Computed values

Within PBEsol, orthorhombic CdThSe3 in Cmcm is found to have a theoretical density of 7.718 g/cm3, a mean distance to the closest neighbouring atom of 2.801 angstrom, a cell length a of 4.079 angstrom, a lattice parameter b of 13.33 angstrom, a c lattice constant of 9.201 angstrom and an avg. NN distance at the Cd site (6 neighbors) of 2.817 angstrom.
trigonal PtNbSSe3 in P3m1 was studied in PBE+D3(BJ), where its theoretical density equals 7.557 g/cm3, its mean distance to the closest neighbouring atom equals 2.518 angstrom, its cell length a equals 3.563 angstrom, its c lattice constant equals 11.13 angstrom and its avg. NN distance at the Nb site (6 neighbors) equals 2.568 angstrom.
tetragonal NiCo2Mn in P4/mmm was studied in PBEsol, where its theoretical density equals 9.325 g/cm3, its mean distance to the closest neighbouring atom equals 2.442 angstrom, its cell length a equals 3.457 angstrom, its c lattice constant equals 3.449 angstrom and its avg. NN distance at the Mn site (12 neighbors) equals 2.443 angstrom.
trigonal Pb4Ta4C5Ge3 in P3m1 was studied in rev-vdW-DF2, where its theoretical density equals 9.585 g/cm3, its mean distance to the closest neighbouring atom equals 2.328 angstrom, its cell length a equals 3.624 angstrom, its c lattice constant equals 27.88 angstrom and its avg. NN distance at the Ta site (4 neighbors) equals 2.322 angstrom.
When Cs2Te (Pnma) is measured, the density is 4.3 g/cm³ (pycnometric). Within PBEsol, orthorhombic dicesium telluride in Fdd2 is found to have a theoretical density of 4.085 g/cm3, a mean distance to the closest neighbouring atom of 3.695 angstrom, a cell length a of 11.22 angstrom, a lattice parameter b of 19.93 angstrom, a c lattice constant of 5.719 angstrom and a minimum nearest-neighbour distance for Cs of 3.695 angstrom.
tetragonal NbTaAg2O6 in P4/m was studied in PBE, where its theoretical density equals 7.796 g/cm3, its mean distance to the closest neighbouring atom equals 2.116 angstrom, its cell length a equals 5.589 angstrom, its c lattice constant equals 3.994 angstrom and its avg. NN distance at the Ag site (8 neighbors) equals 2.681 angstrom.
Within PBE, orthorhombic TiHfPb2O6 in Pmm2 is found to have a theoretical density of 8.730 g/cm3, a mean distance to the closest neighbouring atom of 2.052 angstrom, a cell length a of 4.060 angstrom, a lattice parameter b of 8.015 angstrom, a c lattice constant of 4.307 angstrom and an avg. NN distance at the Hf site (5 neighbors) of 2.064 angstrom.
Within PBEsol, tetragonal SnPbBa2O6 in P4/mmm is found to have a theoretical density of 7.724 g/cm3, a mean distance to the closest neighbouring atom of 2.254 angstrom, a cell length a of 4.213 angstrom, a c lattice constant of 8.436 angstrom and an avg. NN distance at the Pb site (4 neighbors) of 2.107 angstrom.
tetragonal Hg3ZnSeTe3 in P4/mmm was studied in PBEsol, where its theoretical density equals 9.315 g/cm3, its mean distance to the closest neighbouring atom equals 2.923 angstrom, its cell length a equals 5.846 angstrom, its c lattice constant equals 5.889 angstrom and its avg. NN distance at the Zn site (6 neighbors) equals 2.930 angstrom.
NaBaTiBiO6 in F-43m (+2% uniaxial strain along [001]) was studied in PBE, where its theoretical density equals 6.151 g/cm3, its mean distance to the closest neighbouring atom equals 2.176 angstrom, its d_min(O–first shell) equals 1.965 angstrom, its largest O–ligand distance in the first coordination shell equals 2.141 angstrom and its mean strain normal to the load axis equals -0.416 %.
Within PBE, orthorhombic AsTaO4 in Cmmm is found to have a theoretical density of 7.145 g/cm3, a mean distance to the closest neighbouring atom of 2.015 angstrom, a cell length a of 6.788 angstrom, a lattice parameter b of 6.998 angstrom, a c lattice constant of 3.130 angstrom and an avg. NN distance at the As site (6 neighbors) of 2.145 angstrom.
Within PBEsol, In3V3N8 in P-6 is found to have a theoretical density of 4.909 g/cm3, a mean distance to the closest neighbouring atom of 1.844 angstrom, a cell length a of 8.553 angstrom, a c lattice constant of 3.254 angstrom and an avg. NN distance at the In site (4 neighbors) of 2.119 angstrom.
Within PBE, trigonal Al3Ga2YN6 in P3m1 is found to have a theoretical density of 4.476 g/cm3, a mean distance to the closest neighbouring atom of 1.951 angstrom, a cell length a of 3.252 angstrom, a c lattice constant of 15.93 angstrom and an avg. NN distance at the Y site (4 neighbors) of 2.177 angstrom.
tetragonal Ta2SnCGe2 in I-4m2 was studied in PBEsol, where its theoretical density equals 8.291 g/cm3, its mean distance to the closest neighbouring atom equals 2.342 angstrom, its cell length a equals 3.835 angstrom, its c lattice constant equals 17.38 angstrom and its avg. NN distance at the Ta site (2 neighbors) equals 2.046 angstrom.
Within PBE, rhombohedral AlInSe3 in R-3c is found to have a theoretical density of 5.334 g/cm3, a mean distance to the closest neighbouring atom of 2.585 angstrom, a cell length a of 6.797 angstrom, a c lattice constant of 17.68 angstrom and an avg. NN distance at the Se site (3 neighbors) of 2.586 angstrom.
InBSbAs in R3m was studied in PBE, where its theoretical density equals 6.135 g/cm3, its mean distance to the closest neighbouring atom equals 2.321 angstrom, its cell length a equals 3.343 angstrom, its c lattice constant equals 27.04 angstrom and its avg. NN distance at the B site (4 neighbors) equals 2.115 angstrom.